First-principles data

PET-MAD-S 1.6 (machine-learned potential) run on MgAgZn2 (space group I4/mmm) finished: Voigt–Reuss–Hill shear modulus = 19.50 GPa, VRH Young's modulus = 53.79 GPa, stiffness matrix element C11 = 91.00 GPa, stiffness matrix element C12 = 71.85 GPa, stiffness matrix element C13 = 64.79 GPa, stiffness matrix element C33 = 84.91 GPa